Computed values

According to optB88-vdW, a Ni_Fe center (site 5 of 5) in rhombohedral Mn2Fe5Co (space group R3m) (20% Ni doping) has a density of states within about 0.4 eV of the Fermi level of 1.633 states/eV per atom.